DFT-PBEsol run on a single Co adatom on two layers of pseudomorphic Rh on Cu(111) (remark: not checked against measurements; a lower route may have been missed; probably depends on the cell's size; the added element's arrangement is assumed) finished: hopping diffusion barrier in the second easiest direction = 0.525 eV, barrier for exchange with a surface atom = 0.874 eV